Computed values

DFT (PBEsol) run on α-cristobalite SiO2(101) with 4.9 NH2 per nm², band of the N-H stretch of NH bonded to Hf and Si (one mode per cell) at the reacting site after the step N-H* + HfCl4 → N-HfCl3* + HCl, 1.6 nm² cell (remark: not checked against measurements; one of several forms of this termination; the product may have lower forms) finished: IIR per cell (E ⊥ surface) = 0.4 km/mol
r2SCAN+rVV10 run on bare silicon (001) surface with a 2×1 reconstruction, band of the wag of SiH2 bonded to two Si (one mode per cell) at the reacting site after the step SiH2(g) → SiH2* (at the two atoms of one dimer (bare Si and bare Si)), cell area 2.4 nm² (remark: not checked against measurements; this method's intensities are noisy on Si and Ge, and weak ones by twofold or more; the product may have lower forms) finished: IIR per cell (E ⊥ surface) = 0.0 km/mol